First-principles data

1. Cu2O (space group Pn-3m), (111) surface: the study of adsorption in HSE06+D4 (starting from r²SCAN's structures) HSE06-D4 adsorption energy of CO -1.47 eV, HSE06-D4 adsorption energy of H2O -1.07 eV, ΔE_ad(CO) − ΔE_ad(H2O) from D4-corrected HSE06 -0.40 eV
2. Ti2Tl6O7 (space group R-3, no. 148): r²SCAN+rVV10 ΔE_f -1.77 eV per atom
3. W5Si6 (space group I4/mmm, no. 139), elements: metals: r²SCAN minimum site-exchange energy of two unlike atoms 3.88 eV
4. cubic perovskite SrFeO3 (space group Pm-3m), neutral O vacancy: r²SCAN+U vacancy-induced change in total magnetic moment 1.95 μ_B
5. Y5Rh2Pd13 (space group P4/mmm): r²SCAN maximum local moment m_max 0.63 μ_B, saturation magnetization 0.00 T, abs((N_↑ − N_↓)/(N_↑ + N_↓)) at E_F 0.00 %, E(lowest non-FM order) − E(FM) -9 meV per magnetic atom
6. Hf3SnS8 (space group P-3m1): r²SCAN+rVV10 bulk elastic modulus 37 GPa
7. ordered K0.5Li0.5FeSi2O6 (space group C2/m, no. 12): r²SCAN+U modulus of rigidity (G) 34 GPa, modulus of elasticity in tension 89 GPa
8. ZnPtCoTa (space group F-43m, no. 216): r²SCAN density 14.36 g/cm^3, signed distance to the hull of all other phases (positive above) 20 meV/atom, cohesive energy per atom 5.36 eV per atom, total density of states (TDOS) at E_F 0.07 per eV per atom